{"formula": "interstitial hydrogen in amorphous InGaZnO4 quenched at 270 K/ps", "case": "charge -1, as a hydroxyl whose O is bonded to Ga at 1.92 Å, Zn at 2.01 Å, In at 2.50 Å, with the next O 1.97 Å from H", "xc": "DFT-r2SCAN", "remark": "a learned potential made the glass; this method's wavenumbers just missed their lab check", "harmonic O–H stretch wavenumber [1/cm]": 3612, "bond length d(O-H) [Å]": 0.971, "Bader charge of H [e]": 0.59}